Relaxed structures from a DFT study of an O vacancy near the interface of amorphous Al2O3 on β-Ga2O3(-201)

They can include metastable forms and reference structures, such as a clean host or a free molecule. Learned potentials proposed many of the starting structures, and made any amorphous part.

A reaction's end (Al48Ga60HO161, charge +1), relaxed in r2SCAN:
270
Lattice="10.5862 0 0 0.3246 10.5813 0 0 0 25.3893" pbc="T T T"
Al 0.47 9.979 0.018
Ga 6.012 8.77 0.095
Ga 9.892 2.332 0.323
Ga 7.861 0.188 0.445
Ga 1.919 4.235 0.618
O 5.397 6.973 0.668
O 0.477 5.527 1.049
O 7.621 9.111 1.027
O 6.12 4.082 1.082
O 8.41 6.133 1.121
O 4.756 9.976 1.113
O 9.611 0.494 1.182
O 0.985 2.704 1.152
O 6.621 1.459 1.261
O 3.843 1.938 1.269
O 2.612 7.687 1.292
O 10.476 8.494 1.303
O 1.853 10.412 1.308
O 8.683 3.384 1.354
Ga 4.225 3.947 1.567
Ga 6.362 5.904 1.97
Ga 2.008 1.516 2.212
Ga 0.998 7.159 2.197
Ga 8.667 8.002 2.163
Ga 3.203 9.269 2.203
Ga 5.045 0.812 2.455
Ga 7.18 2.872 2.523
Ga 9.26 4.937 2.459
Ga 10.797 10.071 2.632
O 4.775 5.294 2.926
O 7.052 7.34 3.079
O 9.842 6.686 3.25
O 3.284 0.391 3.318
O 7.566 4.623 3.346
O 5.485 2.466 3.404
O 2.586 3.164 3.371
O 2.015 6.005 3.387
O 4.263 8.157 3.413
O 1.472 8.807 3.396
O 9.218 9.41 3.45
O 0.589 1.031 3.491
O 10.412 3.897 3.522
O 6.43 10.219 3.503
O 8.295 1.73 3.584
H 3.372 3.073 3.927
Ga 3.732 6.462 3.927
Ga 5.96 8.508 4.02
Ga 1.447 4.453 4.138
Ga 7.761 0.07 4.165
Ga 9.97 2.217 4.157
Ga 9.72 6.871 5.13
Ga 3.181 0.474 5.195
Ga 7.55 4.745 5.213
Ga 1.357 8.923 5.244
Ga 5.429 2.57 5.261
O 4.888 0.893 5.742
O 9.259 5.179 5.71
O 0.833 7.236 5.714
O 3.053 9.378 5.737
O 7.109 3.054 5.768
O 3.64 6.551 5.831
O 4.198 3.779 5.891
O 6.377 5.935 5.911
O 8.573 8.038 5.935
O 5.844 8.67 5.895
O 7.676 0.234 6.002
O 2.054 1.687 5.973
O 9.87 2.368 6
O 1.444 4.476 5.969
O 10.777 10.14 5.974
Ga 4.826 5.344 6.921
Ga 4.086 8.317 6.943
Ga 0.493 1.107 6.995
Ga 8.112 1.995 7.04
Ga 2.665 3.218 6.997
Ga 10.264 4.123 7.021
Ga 1.87 6.214 6.976
Ga 7.028 7.456 6.96
Ga 9.219 9.562 6.99
Ga 6.251 10.442 7.004
O 2.512 7.75 7.945
O 9.315 0.752 8.009
O 6.537 1.421 8.005
O 0.911 2.878 8.001
O 8.72 3.55 8.028
O 3.096 4.989 7.97
O 0.326 5.645 8.016
O 5.26 7.088 7.961
O 7.45 9.2 7.993
O 4.7 9.851 7.983
O 1.542 0.03 8.204
O 3.725 2.155 8.199
O 5.88 4.284 8.175
O 8.071 6.391 8.191
O 10.264 8.492 8.201
Ga 3.234 0.474 8.772
Ga 5.397 2.62 8.802
Ga 7.552 4.739 8.807
Ga 9.752 6.832 8.803
Ga 1.371 8.934 8.777
Ga 5.167 7.242 9.839
Ga 9.196 0.898 9.874
Ga 0.788 3.032 9.867
Ga 2.981 5.139 9.856
Ga 7.346 9.351 9.865
O 0.313 1.339 10.399
O 2.498 3.453 10.391
O 4.677 5.569 10.413
O 6.863 7.665 10.406
O 9.043 9.789 10.404
O 3.121 0.629 10.623
O 8.034 2.108 10.619
O 10.212 4.234 10.62
O 1.825 6.334 10.642
O 4.001 8.434 10.599
O 1.253 9.079 10.628
O 6.183 10.569 10.596
O 5.295 2.767 10.653
O 7.464 4.885 10.665
O 9.659 6.981 10.659
Ga 1.355 0.272 11.631
Ga 6.482 1.523 11.644
Ga 4.642 9.976 11.619
Ga 3.534 2.406 11.664
Ga 8.665 3.652 11.653
Ga 5.698 4.527 11.71
Ga 0.259 5.76 11.678
Ga 7.888 6.626 11.714
Ga 2.455 7.864 11.654
Ga 10.085 8.729 11.668
O 1.986 1.806 12.633
O 10.706 10.282 12.625
O 4.739 1.172 12.705
O 6.935 3.298 12.729
O 4.128 3.955 12.66
O 6.32 6.066 12.7
O 8.525 8.171 12.659
O 2.881 9.607 12.658
O 7.525 0.444 12.824
O 9.716 2.577 12.821
O 1.303 4.677 12.838
O 9.12 5.412 12.766
O 0.69 7.532 12.774
O 5.685 8.908 12.819
O 3.465 6.841 12.933
Ga 9.221 0.901 13.347
Ga 0.822 3.002 13.386
Ga 7.367 9.352 13.41
Ga 2.967 5.15 13.453
Ga 5.158 7.272 13.464
Al 2.805 9.744 14.429
Al 4.682 1.222 14.511
Al 6.897 3.391 14.528
Al 9.152 5.501 14.593
Al 0.577 7.651 14.592
O 4.465 10.164 14.931
O 6.312 1.77 14.99
O 1.308 0.259 15.136
O 8.555 3.88 15.075
O 0.203 5.984 15.109
O 2.181 8.247 15.149
O 9.092 0.995 15.181
O 0.747 2.931 15.213
O 5.678 4.54 15.202
O 7.276 9.501 15.247
O 3.541 2.325 15.346
O 2.89 5.061 15.261
O 8.026 6.687 15.307
O 5.343 7.385 15.307
O 10.002 8.768 15.386
Al 6.445 6.081 15.911
Al 1.871 1.731 15.993
Al 7.322 0.684 16.103
Al 4.076 3.912 16.096
Al 9.656 2.746 16.212
Al 5.576 9.068 16.157
Al 10.508 10.368 16.168
Al 1.375 5.176 16.442
Al 8.475 8.309 16.412
Al 2.361 8.33 16.955
O 5.667 0.148 17.052
O 0.119 1.392 17.116
O 7.99 2.259 17.08
O 10.495 4.193 17.182
O 8.743 10.213 17.225
O 1.524 6.804 17.342
O 6.767 8.095 17.326
O 3.966 9.074 17.252
O 2.665 4.198 17.432
O 6.942 5.262 17.387
O 2.621 1.06 17.533
O 1.055 9.473 17.451
O 5.107 3.531 17.666
O 9.329 7.211 17.695
Al 4.114 0.174 17.899
Al 6.989 3.425 18.086
Al 1.097 0.451 18.27
Al 8.221 5.965 18.348
Al 3.827 4.143 18.722
Al 0.342 7.449 18.674
Al 7.815 0.579 18.798
Al 10.235 4.134 18.914
O 8.482 4.283 18.985
Al 6.655 8.301 19.095
O 6.643 1.949 19.181
O 4.39 0.486 19.649
O 10.731 5.774 19.556
O 2.132 7.947 19.62
O 4.191 5.587 19.67
O 7.504 6.833 19.711
O 4.95 8.368 19.695
O 7.567 9.665 19.693
O 1.182 0.227 19.946
O 9.157 0.718 19.886
O 0.477 2.915 19.877
O 10.325 8.615 19.915
O 3.507 2.975 20.013
Al 3.634 7.209 20.102
Al 5.233 2.102 20.283
Al 1.959 3.101 20.826
Al 1.256 9.157 20.813
Al 9.075 9.635 20.848
Al 4.445 9.75 20.76
Al 10.537 1.315 20.892
O 5.83 3.753 20.99
Al 5.055 5.335 21.343
Al 0.354 5.845 21.301
Al 8.021 6.516 21.376
O 1.69 4.689 21.7
O 2.937 9.494 21.73
O 9.271 5.26 21.847
O 4.126 6.912 21.797
O 8.68 8.05 21.916
O 10.629 10.273 21.917
O 5.411 1.515 21.992
O 1.591 1.876 21.982
O 0.948 7.338 22.003
O 5.584 9.365 22.044
O 6.443 6.274 22.069
O 9.509 2.231 22.237
O 8.167 10.564 22.321
Al 6.183 0.107 22.738
Al 5.627 3.172 22.775
O 4.324 4.462 22.799
Al 5.535 7.702 22.769
Al 8.911 3.757 22.887
Al 9.28 0.666 23.207
Al 2.677 4.792 23.188
O 7.22 3.723 23.497
Al 3.088 9.541 23.497
Al 1.744 1.808 23.703
Al 1.009 7.417 23.722
Al 8.659 8.312 23.66
O 6.938 8.016 23.976
O 3.058 0.616 24.113
O 4.283 8.319 24.116
O 2.096 3.481 24.221
O 2.318 6.219 24.228
O 9.912 7.048 24.235
O 1.563 8.994 24.262
O 0.256 1.08 24.378
O 5.285 2.47 24.443
O 9.767 4.118 24.426
O 9.453 9.741 24.397
O 6.191 10.535 24.495
O 8.265 1.667 24.671
Al 6.88 2.907 25.148
Al 4.504 1.011 25.16
Al 9.66 5.653 25.288
Ga 3.664 7.026 25.376

A reaction's end (Al48Ga60HO161, charge +1), relaxed in r2SCAN:
270
Lattice="10.5862 0 0 0.3246 10.5813 0 0 0 25.3893" pbc="T T T"
Al 0.48 9.958 0.025
Ga 6.015 8.728 0.11
Ga 9.92 2.314 0.32
Ga 7.878 0.169 0.448
Ga 2.022 4.17 0.677
O 5.386 6.893 0.697
O 7.639 9.086 1.019
O 1.013 2.649 1.122
O 6.185 4.041 1.126
O 0.453 5.484 1.114
O 8.424 6.108 1.103
O 4.774 9.881 1.12
O 9.624 0.468 1.185
O 3.876 1.818 1.239
O 6.645 1.425 1.275
O 2.645 7.622 1.323
O 10.493 8.466 1.316
O 1.853 10.383 1.327
O 8.798 3.377 1.415
Ga 6.609 5.843 1.833
Ga 4.185 3.628 1.994
H 4.412 6.008 2.167
Ga 1.011 7.118 2.225
Ga 8.7 8.02 2.186
Ga 3.206 9.25 2.199
Ga 2.015 1.527 2.279
Ga 5.065 0.743 2.418
Ga 7.244 2.883 2.486
Ga 9.406 4.905 2.485
Ga 10.829 10.053 2.631
O 4.719 5.457 2.917
O 7.076 7.331 3.045
O 3.305 0.335 3.305
O 5.454 2.571 3.304
O 2.748 3.081 3.287
O 7.621 4.645 3.33
O 9.859 6.686 3.261
O 2.029 5.965 3.447
O 4.273 8.155 3.44
O 1.487 8.771 3.417
O 0.596 1.002 3.526
O 9.24 9.417 3.459
O 6.449 10.213 3.504
O 8.298 1.739 3.593
O 10.508 3.873 3.587
Ga 5.99 8.483 4.015
Ga 1.641 4.282 4.119
Ga 3.612 6.593 4.11
Ga 7.778 0.075 4.167
Ga 9.982 2.212 4.167
Ga 9.745 6.865 5.146
Ga 3.171 0.51 5.17
Ga 5.344 2.647 5.186
Ga 7.542 4.76 5.205
Ga 1.351 8.952 5.267
O 4.885 0.949 5.691
O 7.053 3.068 5.724
O 9.249 5.185 5.715
O 0.847 7.257 5.742
O 3.052 9.408 5.749
O 4.199 3.862 5.922
O 6.366 5.957 5.91
O 3.627 6.607 5.938
O 8.585 8.044 5.934
O 5.847 8.689 5.889
O 7.669 0.247 5.997
O 2.041 1.706 5.976
O 9.848 2.373 6.006
O 1.471 4.478 5.965
O 10.764 10.16 5.986
Ga 0.482 1.127 7.008
Ga 8.086 2.021 7.015
Ga 2.661 3.246 6.993
Ga 10.268 4.129 7
Ga 4.843 5.367 6.982
Ga 1.861 6.229 7.019
Ga 7.031 7.48 6.959
Ga 4.075 8.361 6.988
Ga 9.209 9.579 7.001
Ga 6.242 10.48 6.97
O 9.298 0.768 8.01
O 6.529 1.439 7.995
O 0.9 2.892 8.005
O 8.707 3.565 8.007
O 3.092 5.014 8.005
O 0.313 5.651 8.017
O 5.266 7.118 7.982
O 2.503 7.78 7.984
O 7.442 9.221 7.987
O 4.702 9.899 7.973
O 1.533 0.052 8.214
O 3.72 2.183 8.196
O 5.889 4.304 8.205
O 8.066 6.409 8.197
O 10.256 8.509 8.211
Ga 3.223 0.508 8.774
Ga 5.396 2.634 8.803
Ga 7.566 4.753 8.819
Ga 9.747 6.846 8.809
Ga 1.356 8.962 8.795
Ga 9.186 0.912 9.872
Ga 0.78 3.043 9.87
Ga 2.977 5.148 9.883
Ga 5.17 7.253 9.861
Ga 7.341 9.366 9.859
O 0.303 1.351 10.406
O 2.488 3.459 10.403
O 4.676 5.58 10.431
O 6.865 7.682 10.417
O 9.036 9.804 10.41
O 3.114 0.641 10.626
O 8.027 2.122 10.621
O 10.205 4.247 10.624
O 3.997 8.446 10.606
O 1.244 9.095 10.643
O 6.177 10.58 10.597
O 5.288 2.775 10.656
O 7.466 4.898 10.675
O 1.818 6.346 10.656
O 9.656 6.993 10.665
Ga 1.346 0.284 11.639
Ga 6.477 1.532 11.645
Ga 4.637 9.988 11.623
Ga 3.528 2.413 11.671
Ga 8.661 3.662 11.661
Ga 5.696 4.533 11.719
Ga 0.253 5.771 11.687
Ga 7.886 6.637 11.721
Ga 2.449 7.877 11.664
Ga 10.077 8.742 11.676
O 1.981 1.813 12.642
O 10.7 10.291 12.635
O 4.732 1.177 12.709
O 6.929 3.304 12.735
O 4.123 3.962 12.666
O 6.319 6.074 12.707
O 8.522 8.18 12.669
O 2.875 9.616 12.664
O 7.518 0.453 12.827
O 9.711 2.586 12.827
O 1.298 4.684 12.844
O 9.117 5.42 12.773
O 0.683 7.54 12.781
O 5.68 8.916 12.823
O 3.461 6.85 12.94
Ga 9.213 0.91 13.352
Ga 0.818 3.01 13.391
Ga 7.361 9.361 13.413
Ga 2.963 5.158 13.459
Ga 5.154 7.28 13.469
Al 2.799 9.746 14.435
Al 4.676 1.222 14.515
Al 6.892 3.391 14.535
Al 9.146 5.503 14.598
Al 0.571 7.652 14.598
O 4.458 10.164 14.936
O 6.305 1.77 14.994
O 1.302 0.261 15.142
O 8.55 3.882 15.076
O 0.197 5.984 15.113
O 9.087 0.995 15.186
O 0.742 2.934 15.219
O 5.671 4.541 15.208
O 2.174 8.247 15.154
O 3.534 2.324 15.349
O 2.886 5.062 15.267
O 8.021 6.688 15.313
O 5.338 7.385 15.312
O 7.271 9.502 15.252
O 9.996 8.767 15.393
Al 6.439 6.082 15.917
Al 1.865 1.733 15.999
Al 7.315 0.685 16.11
Al 4.071 3.91 16.097
Al 9.648 2.746 16.213
Al 5.571 9.067 16.16
Al 10.505 10.368 16.171
Al 1.367 5.17 16.444
Al 8.47 8.304 16.415
Al 2.353 8.325 16.959
O 5.66 0.144 17.055
O 0.113 1.391 17.122
O 7.982 2.264 17.073
O 10.486 4.191 17.186
O 8.735 10.213 17.232
O 1.518 6.798 17.344
O 6.763 8.09 17.329
O 3.96 9.068 17.255
O 2.656 4.186 17.432
O 6.936 5.256 17.392
O 2.616 1.058 17.538
O 1.05 9.471 17.453
O 5.101 3.522 17.669
O 9.324 7.202 17.698
Al 4.106 0.166 17.9
Al 6.983 3.416 18.088
Al 1.091 0.447 18.273
Al 8.22 5.953 18.35
Al 3.817 4.127 18.723
Al 0.337 7.433 18.677
Al 7.809 0.558 18.809
Al 10.228 4.119 18.917
O 8.475 4.271 18.989
Al 6.652 8.285 19.098
O 6.641 1.932 19.177
O 10.728 5.758 19.559
O 2.126 7.933 19.618
O 4.385 0.469 19.65
O 4.18 5.572 19.669
O 7.504 6.821 19.715
O 4.947 8.352 19.695
O 7.561 9.647 19.705
O 1.178 0.211 19.948
O 9.153 0.699 19.894
O 0.472 2.898 19.878
O 10.316 8.597 19.919
O 3.499 2.957 20.012
Al 3.628 7.195 20.1
Al 5.227 2.083 20.275
Al 1.954 3.081 20.829
Al 1.251 9.139 20.811
Al 4.446 9.731 20.761
Al 10.535 1.296 20.896
Al 9.072 9.616 20.857
O 5.824 3.737 20.978
Al 5.048 5.319 21.337
Al 0.352 5.822 21.303
Al 8.02 6.497 21.379
O 1.683 4.665 21.708
O 2.936 9.468 21.727
O 9.268 5.24 21.848
O 4.126 6.899 21.794
O 8.672 8.03 21.933
O 10.629 10.249 21.919
O 5.412 1.494 21.981
O 1.586 1.855 21.984
O 0.939 7.322 21.997
O 5.583 9.342 22.049
O 6.441 6.251 22.067
O 9.507 2.208 22.24
O 8.168 10.549 22.328
Al 6.184 0.089 22.734
Al 5.624 3.156 22.759
O 4.32 4.445 22.79
Al 5.536 7.676 22.769
Al 8.909 3.735 22.888
Al 9.287 0.641 23.21
Al 2.672 4.751 23.198
O 7.214 3.705 23.491
Al 3.089 9.502 23.492
Al 1.747 1.78 23.707
Al 1.003 7.394 23.715
Al 8.657 8.279 23.68
O 6.932 7.971 23.995
O 3.058 0.576 24.098
O 4.286 8.277 24.12
O 2.124 3.439 24.233
O 2.303 6.195 24.213
O 9.918 7.018 24.247
O 1.569 8.961 24.271
O 0.257 1.043 24.369
O 5.282 2.441 24.418
O 9.774 4.091 24.419
O 9.454 9.717 24.402
O 6.19 10.505 24.49
O 8.27 1.665 24.69
Al 4.505 0.984 25.114
Al 6.85 2.883 25.131
Al 9.688 5.611 25.295
Ga 3.651 6.977 25.349

A reaction's end (Al48Ga60HO161, charge +1), relaxed in r2SCAN:
270
Lattice="10.5862 0 0 0.3246 10.5813 0 0 0 25.3893" pbc="T T T"
Al 0.484 9.95 0.017
Ga 3.652 6.843 0.096
Ga 6.017 8.706 0.12
Ga 9.943 2.375 0.286
Ga 7.897 0.173 0.435
O 5.412 6.934 0.746
O 1.132 2.824 0.956
O 7.629 9.108 1.04
O 6.199 4.018 1.146
O 4.777 9.948 1.105
O 9.65 0.533 1.158
O 3.901 1.905 1.239
O 0.394 5.584 1.218
O 8.392 6.14 1.169
O 6.681 1.445 1.271
Ga 2.065 4.571 1.269
O 2.598 7.703 1.308
O 10.484 8.544 1.321
O 1.88 10.45 1.297
O 8.864 3.415 1.439
Ga 6.453 5.894 1.988
Ga 4.415 3.695 2.117
Ga 2.068 1.6 2.175
Ga 8.675 8.046 2.208
Ga 3.219 9.294 2.191
Ga 0.989 7.258 2.286
Ga 5.087 0.774 2.42
Ga 7.312 2.9 2.48
Ga 9.377 4.991 2.53
Ga 10.826 10.149 2.623
O 2.693 3.26 3.125
O 4.903 5.314 3.061
O 7.086 7.371 3.126
O 3.317 0.407 3.296
O 5.502 2.531 3.34
O 9.862 6.768 3.307
O 0.63 1.123 3.441
O 7.652 4.645 3.365
O 2.078 5.968 3.36
O 4.279 8.182 3.418
O 1.482 8.859 3.414
O 9.251 9.48 3.45
O 6.457 10.25 3.518
O 8.33 1.768 3.61
O 10.531 3.94 3.588
Ga 3.776 6.491 3.957
Ga 5.975 8.533 4.034
Ga 7.786 0.111 4.182
Ga 10.008 2.274 4.169
Ga 1.638 4.355 4.187
Ga 3.186 0.54 5.162
Ga 5.378 2.654 5.22
Ga 7.555 4.778 5.224
Ga 9.742 6.902 5.183
Ga 1.373 8.969 5.269
O 4.894 0.962 5.714
O 9.265 5.21 5.734
O 0.869 7.27 5.717
O 3.068 9.443 5.739
O 7.076 3.086 5.751
O 4.201 3.854 5.924
O 6.395 5.979 5.933
O 3.654 6.605 5.851
O 5.853 8.717 5.904
O 7.678 0.274 6.012
O 2.052 1.746 5.954
O 9.87 2.403 6.01
O 1.483 4.505 5.996
O 8.59 8.083 5.955
O 10.781 10.188 5.974
Ga 4.844 5.393 6.948
Ga 4.095 8.367 6.945
Ga 0.5 1.15 7.001
Ga 8.101 2.037 7.032
Ga 2.68 3.258 7.016
Ga 10.273 4.154 7.029
Ga 1.892 6.253 6.994
Ga 7.04 7.502 6.976
Ga 9.224 9.609 7.008
Ga 6.249 10.496 6.993
O 9.315 0.786 8.012
O 6.54 1.457 8.01
O 0.915 2.908 8.011
O 8.718 3.582 8.025
O 3.108 5.035 7.997
O 0.336 5.681 8.016
O 5.268 7.131 7.973
O 2.523 7.801 7.95
O 7.451 9.24 8
O 4.709 9.9 7.979
O 1.547 0.07 8.205
O 3.731 2.189 8.205
O 5.889 4.324 8.196
O 8.081 6.428 8.206
O 10.276 8.527 8.204
Ga 3.239 0.51 8.778
Ga 5.405 2.656 8.807
Ga 7.564 4.775 8.817
Ga 9.764 6.866 8.811
Ga 1.379 8.975 8.785
Ga 5.168 7.262 9.85
Ga 9.194 0.917 9.877
Ga 0.789 3.047 9.878
Ga 2.984 5.158 9.876
Ga 7.343 9.371 9.869
O 0.31 1.355 10.406
O 2.498 3.469 10.4
O 4.68 5.59 10.43
O 6.864 7.685 10.417
O 9.042 9.807 10.409
O 5.854 0.004 10.602
O 3.118 0.645 10.628
O 8.032 2.124 10.626
O 10.21 4.25 10.625
O 3.998 8.452 10.604
O 1.252 9.099 10.634
O 5.293 2.783 10.66
O 7.467 4.902 10.676
O 1.821 6.351 10.65
O 9.661 7 10.665
Ga 1.352 0.285 11.639
Ga 6.479 1.536 11.649
Ga 4.639 9.99 11.626
Ga 3.532 2.417 11.671
Ga 8.664 3.665 11.661
Ga 5.697 4.537 11.719
Ga 0.256 5.774 11.686
Ga 7.885 6.638 11.72
Ga 2.453 7.88 11.66
Ga 10.081 8.742 11.673
O 1.983 1.817 12.639
O 10.703 10.291 12.631
O 4.732 1.176 12.71
O 6.929 3.301 12.735
O 4.125 3.965 12.666
O 6.321 6.074 12.71
O 8.523 8.181 12.667
O 2.876 9.615 12.664
O 7.519 0.451 12.828
O 9.713 2.586 12.827
O 1.3 4.685 12.841
O 9.116 5.419 12.771
O 0.684 7.539 12.778
O 5.681 8.916 12.824
O 3.462 6.851 12.937
Ga 9.215 0.908 13.349
Ga 0.819 3.011 13.392
Ga 7.362 9.359 13.416
Ga 2.964 5.16 13.458
Ga 5.155 7.28 13.467
Al 2.795 9.734 14.436
Al 4.67 1.211 14.515
Al 6.886 3.38 14.535
Al 9.139 5.492 14.598
Al 0.564 7.64 14.595
O 4.454 10.153 14.939
O 6.298 1.757 14.996
O 1.297 0.252 15.135
O 8.544 3.87 15.074
O 0.191 5.971 15.108
O 2.169 8.233 15.15
O 9.082 0.983 15.184
O 0.74 2.927 15.219
O 5.666 4.53 15.204
O 3.527 2.313 15.344
O 2.882 5.054 15.264
O 8.015 6.676 15.316
O 5.333 7.375 15.311
O 7.263 9.491 15.254
O 9.986 8.752 15.39
Al 6.432 6.07 15.916
Al 1.861 1.722 15.997
Al 7.309 0.671 16.11
Al 4.065 3.898 16.091
Al 9.641 2.731 16.21
Al 5.566 9.053 16.163
Al 10.5 10.352 16.163
Al 1.358 5.152 16.438
Al 8.466 8.287 16.423
Al 2.344 8.302 16.954
O 5.652 0.126 17.064
O 0.109 1.375 17.115
O 7.973 2.25 17.071
O 10.473 4.177 17.18
O 8.725 10.195 17.233
O 1.508 6.775 17.342
O 6.755 8.071 17.334
O 3.951 9.047 17.256
O 2.646 4.166 17.425
O 6.922 5.242 17.392
O 1.044 9.452 17.434
O 2.613 1.04 17.534
O 5.093 3.508 17.661
O 9.316 7.176 17.706
Al 4.097 0.142 17.908
Al 6.971 3.398 18.085
Al 1.088 0.419 18.255
Al 8.201 5.937 18.356
Al 3.81 4.111 18.715
Al 0.333 7.394 18.691
Al 7.785 0.531 18.809
Al 10.212 4.099 18.909
O 8.461 4.254 18.989
Al 6.632 8.26 19.104
O 6.622 1.913 19.175
O 10.734 5.719 19.573
O 2.103 7.89 19.624
O 4.367 0.44 19.662
O 4.163 5.546 19.676
O 7.486 6.799 19.726
O 4.929 8.329 19.704
O 7.539 9.623 19.711
O 1.149 0.148 19.921
O 9.128 0.672 19.892
O 0.456 2.867 19.85
O 10.296 8.557 19.927
O 3.489 2.936 19.998
Al 3.613 7.168 20.111
Al 5.211 2.058 20.278
Al 1.937 3.058 20.797
Al 1.232 9.1 20.813
Al 4.428 9.701 20.778
Al 10.523 1.259 20.865
Al 9.054 9.588 20.86
O 5.801 3.711 20.991
Al 0.34 5.777 21.322
Al 5.019 5.29 21.355
Al 8.001 6.476 21.393
O 2.914 9.416 21.735
O 1.648 4.591 21.755
O 4.112 6.869 21.8
O 1.587 1.754 21.866
O 9.249 5.217 21.857
O 8.657 8.011 21.944
O 10.613 10.226 21.914
O 5.394 1.462 21.981
O 0.923 7.273 22.018
O 6.424 6.214 22.084
O 5.545 9.306 22.086
O 9.519 2.199 22.24
O 8.153 10.538 22.322
Al 6.168 0.058 22.741
Al 5.61 3.125 22.764
O 4.289 4.405 22.807
Al 5.521 7.627 22.805
Al 8.9 3.718 22.901
Al 9.274 0.63 23.2
Al 2.643 4.677 23.252
Al 1.771 1.538 23.544
O 7.201 3.688 23.499
Al 3.113 9.359 23.504
Al 0.992 7.336 23.74
Al 8.652 8.263 23.692
O 6.934 7.951 24.004
O 3.096 0.45 24.066
O 2.185 3.174 24.118
O 2.259 6.115 24.244
O 4.277 8.155 24.165
O 0.278 1.006 24.339
O 9.897 7.004 24.28
O 1.552 8.918 24.265
O 5.274 2.4 24.414
O 9.784 4.106 24.431
O 9.436 9.717 24.407
O 6.211 10.486 24.501
O 8.291 1.681 24.679
Al 4.5 0.943 25.133
Al 6.83 2.854 25.135
H 1.796 3.09 25.066
Al 9.64 5.618 25.35
